DFT results

Mg diffusion along the Σ9 (221)[1-10] symmetric tilt grain boundary in fcc Rh by DFT-r2SCAN (remark: this method missed its lab check) → energy barrier for migration along [1$\bar{1}$0] of the pair formed by Mg on a Rh site and a Rh vacancy 1.50 eV, energy barrier for migration along [11$\bar{4}$] of the pair formed by Mg on a Rh site and a Rh vacancy 2.04 eV, diffusion barrier of the Mg interstitial or interstitialcy along [1$\bar{1}$0] 0.59 eV, diffusion barrier of the Mg interstitial or interstitialcy along [11$\bar{4}$] 1.39 eV